Task: estimate the HSE06 on r²SCAN geometries result for an O atom (neighbours Ga at 1.85 Å (which has 4 O), Ga at 1.87 Å (4 O), Zn at 1.94 Å (4 O); 5.59 Å from the defect) at an O vacancy holding one H (charge 0; as H on metal; the missing O was bonded to 2 Ga and 2 Zn; nearest metals Zn at 1.7 Å, Ga at 2.1 Å, Zn at 2.4 Å, Ga at 2.5 Å and Ga at 3.5 Å) in amorphous gallium zinc oxide with an atomic Ga:Zn ratio of 2:1 (remark: not checked against measurements; a learned potential made the glass; this form is never the stable one in HSE06).
Answer: ¹⁷O a_iso -106 MHz, ¹⁷O HFC tensor principal value of least magnitude -95.0 MHz, intermediate-magnitude principal value of the ¹⁷O hyperfine tensor -95.0 MHz and ¹⁷O hyperfine principal value (largest in magnitude) -128 MHz

Q: What does LDA on r²SCAN+rVV10 geometries give for polar orthorhombic Pca2₁ HfO₂ with Al on an Hf site paired with a vacant O site at the 180° domain wall on (010) (Pbca-like wall with tetragonal mode reversed and polar layers in registry, q = +1, defect pair at (0, 0, 0) and (-0.25, -0.25, 0.25) in the nonpolar parent cell, 3-fold coordinated O site, one pair per 53 Å² of wall) (remark: not checked against measurements; uncorrected for its images' field, which can attract the wall)?
A: The absolute value of the defect energy difference between the two domains is 0.001 eV.